DFT results

Within ωB97M-V//ωB97X-D3(BJ) (ωB97X-V for some structures), gas-phase ligand exchange between MoCl4 and Al(C2H5)3 to form Mo(C2H5)Cl3 and Al(C2H5)2Cl (remark: not checked against measurements; a far lower saddle may exist) is found to have a transition-state enthalpy at 298 K (relative to the separated reactants, triplet path, step 2 of 2) of -106.5 kJ/mol. Within PBE0-D3(BJ)//ωB97X-D3(BJ), the gas-phase oxidative addition IrCp + CH4 → IrH(CH3)Cp (remark: the same calculation in ωB97M-V missed its lab check on activation energies; DFT didn't confirm the whole path; strong spin-orbit coupling is left out) is found to have a transition-state enthalpy at 298 K (relative to the separated reactants, singlet path, step 2 of 2) of -45.7 kJ/mol. gas-phase ligand exchange between RhF6 and Ga(CH3)3 to form Rh(CH3)F5 and Ga(CH3)2F was studied in PW6B95-D3(BJ)//ωB97X-D3(BJ) (remark: not checked against measurements; one step's saddle wasn't found in DFT), where its transition-state enthalpy at 298 K (relative to the separated reactants, quartet path, step 1 of 2) equals -310.6 kJ/mol. Within r2SCAN-D4//ωB97X-D3(BJ), the gas-phase protolysis Pt(MeCp)(CH3)2Cl + HCl → Pt(MeCp)(CH3)Cl2 + CH4 (remark: the same calculation in ωB97M-V missed its lab check on activation energies) is found to have a transition-state enthalpy at 298 K (relative to the separated reactants, singlet path, step 2 of 2) of 112.7 kJ/mol.